{"compound": "intermetallic MgRh2PdBi2", "space_group": "Cmmm, #65", "system": "spin-orbit: if heavy", "method": "Ziman's formula (on r2SCAN's electron-phonon coupling, with PBEsol's spin-orbit correction)", "relative increase in electron-phonon resistivity with temperature at 300 K in r²SCAN (spin-orbit correction included, if any) [% per K]": 0.344}
{"compound": "tin tantalum molybdenum oxide (Sn2TaMoO6)", "space_group": "Fm-3m, #225", "method": "r2SCAN+U", "calculated density [g/cm^3]": 7.60, "energy relative to competing phases [meV per atom]": 246}
{"compound": "Se8S", "space_group": "C2, #5", "method": "strained cells' stresses (r2SCAN+rVV10)", "longitudinal elastic constant supplied to AMSET [GPa]": 35}
{"compound": "Be3SiAs2Se2", "space_group": "P-4m2, #115", "system": "(118) surface", "method": "r2SCAN", "γ_surf [J m⁻²]": 0.77}
{"compound": "MgCdZn2Te4", "space_group": "Cm", "system": "carriers: both", "method": "HSE06 with spin-orbit coupling where it matters, over all directions", "electron effective mass [m_e]": 0.14}
{"compound": "LiAl2Ti2NbO10", "space_group": "Amm2", "method": "r2SCAN", "calculated electronic band gap [eV]": 3.37}
{"compound": "BaLaNb2O3N3", "space_group": "P1, #1", "system": "(101) surface", "method": "r2SCAN", "remark": "may be polar", "γ_surf [J m⁻²]": 1.55}
{"compound": "SrOs2RhIrB4", "space_group": "P2, #3", "method": "r2SCAN", "total magnetic moment per atom [μ_B/atom]": 0.00}
{"compound": "rubidium aluminum fluoride (RbAlF4)", "space_group": "P4/mbm, #127", "method": "r2SCAN", "calculated electronic band gap [eV]": 8.20}
{"compound": "Sc4Ru5In", "space_group": "R-3m", "system": "(01-12) surface", "method": "r2SCAN", "γ_surf [J m⁻²]": 1.78}
{"compound": "Zn4In2As3I5", "space_group": "Amm2, #38", "system": "(144) surface", "method": "r2SCAN+rVV10", "γ_surf [J m⁻²]": 0.44}
{"compound": "TlBaMg3V3O12", "space_group": "Imma, #74", "method": "HSE06", "κ_lat (a axis, 300 K, HSE06 BTE) [W/(m·K)]": 1.63, "phononic thermal conductivity κph parallel to the crystallographic b axis at 300 K from the BTE at the HSE06 level [W/(m·K)]": 1.52, "κL,c (300 K, BTE, HSE06) [W/(m·K)]": 1.51, "phonon mean free path at 50% cumulative lattice thermal conductivity at 300 K (BTE, HSE06) [nm]": 9.2, "isotropic average of κl at 300 K in the absence of isotopic disorder (HSE06 Boltzmann transport calculation) [W/(m·K)]": 1.56, "relative contribution of four-phonon processes to the scattering of heat-carrying modes at 300 K, from the Boltzmann transport equation with HSE06 [%]": 10.7}
{"compound": "LiLuPt3Be13", "space_group": "P3m1", "system": "temperature: 300", "method": "Boltzmann equation in the hybrid HSE06", "average lattice thermal conductivity at 300 K from the Boltzmann transport equation (HSE06) [W/(m·K)]": 5.61, "lowest directional lattice thermal conductivity at 300 K from the Boltzmann transport equation with HSE06 [W/(m·K)]": 3.91, "κph anisotropy ratio (max/min, 300 K, HSE06-BTE)": 1.65, "mean relative phonon linewidth at 300 K (BTE, HSE06) [%]": 1.30, "wave-like tunneling fraction of κL at 300 K from the Boltzmann transport equation with HSE06 [%]": 5.60}
{"compound": "La9BiP6S2", "space_group": "P-3m1", "method": "r2SCAN, with independent particles", "film extinction coefficient at 193 nm": 1.98, "Re(ñ) of the film at 193 nm": 1.98, "absorber thickness for OD = 3 at λ = 193 nm [nm]": 53}
{"compound": "lithium vanadium oxide (Li2VO3)", "space_group": "C2/c, #15", "method": "r2SCAN+U", "ΔEf [eV/atom]": -2.46}
{"compound": "Cu2Mg5Cd3I18", "space_group": "P321", "system": "(01-11) surface", "method": "r2SCAN+rVV10", "γ_surf [J m⁻²]": 0.19}